First-principles data

CoF2 [P42/mnm], transition: Néel; r2SCAN+U fit to orders; Curie-Weiss temperature by the fit to orders: -55 K; magnon bandwidth by the fit to orders: 8 meV; magnon speed by the fit to orders: 2.6 km/s; vs expt.: Curie-Weiss temperature -53 K
MgVO2 [P-3m1], transition: Néel; r2SCAN+rVV10 fit to orders; Curie-Weiss temperature by the fit to orders: -2471 K
NiTeO4 [I41md], transition: Néel; r2SCAN+U fit to orders; Curie-Weiss temperature by the fit to orders: -132 K
ilmenite-type manganese metagermanate, transition: Néel; r2SCAN+U fit to orders; Curie-Weiss temperature by the fit to orders: -177 K; magnon bandwidth by the fit to orders: 15 meV; magnon speed by the fit to orders: 5.4 km/s; vs expt.: Curie-Weiss temperature -245 K (ilmenite, fit above 300 K, magnetic susceptibility)
BaMn3O4 [I-42m], transition: Curie; r2SCAN+U fit to orders; Curie-Weiss temperature by the fit to orders: -581 K
Ca2MnTiN4 [R-3m], transition: Curie; r2SCAN fit to orders; Curie-Weiss temperature by the fit to orders: 19 K
Fe2OF4 [P2/m]; r2SCAN+U fit to orders; Curie-Weiss temperature by the fit to orders: -900 K
NiPdF4 [I41md]; r2SCAN+U fit to orders; Curie-Weiss temperature by the fit to orders: -214 K; magnon speed by the fit to orders: 14.6 km/s; mean-field Néel temperature by the fit to orders: 167 K